formula, system, method, remark, Ga 2p3/2 core-level shift with respect to the substrate line [eV], initial-state part of BE(Ga 2p3/2) − BE(substrate Ga 2p3/2) [eV], Ga 2p3/2 final-state shift vs. the substrate line [eV]
clean a-InGaZnO4 slab, "surface Ga atom (bonded to 4 O, and to N of the adsorbate; 1.9 Å below the adsorbate-free surface's top heavy atom) beside intact adsorbed SiH(NMe2)3, at a coverage of 0.86/nm²", r2SCAN ΔSCF on r2SCAN+rVV10 geometries, "its lab check passed, but had no case like this; one small patch, and a learned potential made the glass; at best metastable, as a reacted form is lower; a bond of the surface opens", -0.06, -0.15, 0.09